First-principles data

crystal & system & method & remark & classical electron capture barrier at charge -2 from the configuration coordinate diagram [eV] & ΔE$_b$ for e⁻ capture (Marcus), initial charge state -2 [eV] & Marcus barrier for hole capture in charge state -3 [eV] \\
\hline
zircon-type HfSiO$_4$ & phosphorus-on-silicon substitution (P$_\text{Si}$), net spin 1 μB at charge -2 and 0 μB at charge -3 & HISS & one charge is never the lowest (negative U); it has rearranged away from the named sites; one vibration describes it poorly; such barriers missed their lab check, and real ones can be far lower & 0.33 & 0.05 & 2.00 \\